Simulation summary

[r²SCAN ΔSCF] non-crystalline InGaZnO4 formed by cooling at 3 kelvin per picosecond, Zn atom (neighbours O at 1.89, 1.93, 2.09 and 2.23 Å; nearest metal Zn at 2.91 Å; 2.14 Å from the defect) at an O vacancy (charge +2; the missing O was bonded to 1 In, 1 Ga and 2 Zn; nearest metals Zn at 2.1 Å, Zn at 2.2 Å, Ga at 2.2 Å, In at 2.3 Å and Ga at 2.9 Å) (remark: not checked against measurements; a learned potential made the glass; without the cell's charged background, about 0.2 eV higher per unit of positive charge): E_B(Zn 2p) − ⟨E_B(Zn 2p, defect-free film)⟩ = 0.45 eV
[LAK ΔSCF on r²SCAN geometries] amorphous Ga-Zn mixed oxide with a molar Ga-to-Zn ratio of 1:5, Zn atom (neighbours O at 1.97, 2.02 and 2.06 Å; H at 1.62 Å; nearest metal Zn at 2.69 Å; 1.62 Å from the defect) at interstitial H (charge -1; as H on metal; nearest metals Zn at 1.6 Å, Zn at 1.7 Å, Zn at 3.2 Å, Zn at 3.2 Å and Zn at 3.2 Å) (remark: not checked against measurements; a learned potential made the glass; usually not the lowest form at this charge; without the cell's charged background, about 0.2 eV higher per unit of positive charge): E_B(Zn 2p) − ⟨E_B(Zn 2p, defect-free film)⟩ = 0.34 eV
[HSE06 ΔSCF on r²SCAN geometries] amorphous In-Ga-Zn oxide (In:Ga:Zn = 1:1:2), Zn atom (neighbours O at 1.82, 1.89 and 1.95 Å; nearest metal Zn at 2.68 Å; 3.0 Å from the defect) at an O vacancy (charge +2; the missing O was bonded to 2 In and 2 Zn; nearest metals Zn at 2.0 Å, In at 2.4 Å, In at 2.4 Å, Zn at 3.0 Å and Ga at 3.4 Å) (remark: not checked against measurements; a learned potential made the glass; includes a lasting rearrangement of the glass; without the cell's charged background, about 0.2 eV higher per unit of positive charge): E_B(Zn 2p) − ⟨E_B(Zn 2p, defect-free film)⟩ = 0.66 eV
[LAK ΔSCF on r²SCAN geometries] amorphous In-Ga-Zn-O (In:Ga:Zn = 1:3:6), nearest metal to an H on metal at an O vacancy holding one H (charge -1; with two electrons trapped on metals) (remark: not checked against measurements; a learned potential made the glass; without the cell's charged background, about 0.2 eV higher per unit of positive charge; some sites may ionize in a larger cell; some sites include a lasting rearrangement of the glass; most sites are probably less stable than at charge +1): average Zn 2p binding energy shift for 4 sites occupied by Zn, with respect to the Zn average in the defect-free film = -0.14 eV, lowest Zn 2p binding energy shift among 4 Zn sites with respect to the Zn average in the defect-free film = -0.38 eV, Zn 2p core-level binding energy shift relative to the Zn average in the defect-free film (maximum over 4 sites where the atom is Zn) = -0.03 eV
[LAK ΔSCF on r²SCAN geometries] amorphous In-Zn mixed oxide with a molar In-to-Zn ratio of 1:3, Zn atom (neighbours O at 1.96, 1.98, 2.02 and 2.03 Å; nearest metal Zn at 2.67 Å; 3.21 Å from the defect) at interstitial H (charge +1; as a hydroxyl; nearest metals Zn at 2.5 Å, Zn at 2.5 Å, Zn at 2.6 Å, Zn at 2.6 Å and Zn at 2.6 Å) (remark: not checked against measurements; a learned potential made the glass; includes a lasting rearrangement of the glass; without the cell's charged background, about 0.2 eV higher per unit of positive charge): E_B(Zn 2p) − ⟨E_B(Zn 2p, defect-free film)⟩ = -0.12 eV
[HSE06 ΔSCF] a-Al2O3/a-In3GaZn2O8 stack, Zn atom (bonded to 3 O at 1.88 to 2.21 Å and 1 N at 1.98 Å; bonded to the added N; 0.2 Å into the amorphous In3GaZn2O8 from the interface) at an O vacancy with added NH (charge 0; 1.1 Å into the amorphous In3GaZn2O8 from the interface) in a stack (remark: atoms' shifts narrowly missed their lab check; one small model of the interface): Zn 2p BE shift (reference: mean peak position inside the amorphous In3GaZn2O8, defect absent) = -0.01 eV
[LAK ΔSCF on r²SCAN geometries] amorphous In-Zn mixed oxide with a molar In-to-Zn ratio of 5:1, Zn atom (neighbours O at 1.94, 1.98 and 2.05 Å; H at 1.73 Å; nearest metal Zn at 3.07 Å; 1.73 Å from the defect) at an O vacancy holding two H (charge +2; as one H on metal and a hydroxyl; the missing O was bonded to 4 In and 1 Zn; nearest metals Zn at 2.0 Å, In at 2.3 Å, In at 2.6 Å, In at 2.7 Å and In at 2.8 Å) (remark: not checked against measurements; a learned potential made the glass; without the cell's charged background, about 0.2 eV higher per unit of positive charge): E_B(Zn 2p) − ⟨E_B(Zn 2p, defect-free film)⟩ = 0.47 eV
[HSE06 ΔSCF on r²SCAN geometries] amorphous In-Ga-Zn-O (In:Ga:Zn = 1:1:4), Zn atom (neighbours O at 2.02, 2.04, 2.08, 2.13, 2.35 and 2.36 Å; nearest metal Zn at 2.71 Å; 2.47 Å from the defect) at interstitial H (charge +1; as a hydroxyl; nearest metals Zn at 2.4 Å, Zn at 2.4 Å, Zn at 2.5 Å, Zn at 2.7 Å and Zn at 2.8 Å) (remark: not checked against measurements; a learned potential made the glass; without the cell's charged background, about 0.2 eV higher per unit of positive charge): E_B(Zn 2p) − ⟨E_B(Zn 2p, defect-free film)⟩ = -0.40 eV